First-principles data

Formula & Space group & System & Functional & Remark & Result \\
\hline
Hf2TiNi4Si4 & Immm & neutral Ni vacancy, 33-atom cell, from the pure elements & HSE & doubtful: it includes the strain energy of another functional's geometry & defect formation energy 2.14 eV \\
(100) Ta$_6$Nb$_5$ surface & #12 & 11.7 Å film & HSE & - & density of states within about 0.2 eV of the Fermi level 0.973 states/eV per atom \\
NiAg$_3$Cu$_2$Al$_8$ & #6 & - & DFT-LDA & - & density of states within about 0.4 eV of the Fermi level 0.345 states/eV per atom \\
Ag$_{12}$Zn$_3$Al & #123 & - & r²SCAN & - & density of states within about 0.4 eV of the Fermi level 0.282 states/eV per atom \\
trirutile nickel tantalate & - & - & GGA-PBEsol & - & theoretical widest gap near the Fermi level 0.800 eV; theoretical gap between filled and empty levels 0.800 eV \\
Al4N3P & Cmc21 & - & DD-r2SCANH & - & theoretical widest gap near the Fermi level 3.377 eV; theoretical gap between filled and empty levels 3.377 eV \\
Sr$_2$UCoO$_6$ & #225 & - & HSE & doubtful & theoretical band gap 0.00 eV \\
ScSbSe$_2$Te & #8 & atomically thin sheet, 1 layer & HSE06+D3 & doubtful & electron affinity 3.58 eV \\